DFT results

formula, space group, system, method, remark, highest-frequency Γ mode without LO–TO splitting [cm⁻¹]
CdTlAs3O6, R3, -, r2SCAN, without LO-TO splitting, 813
tetragonal Ag2S2Sr, I41/amd, uniaxially strained by +1% along [110], HSE06, without LO-TO splitting, 340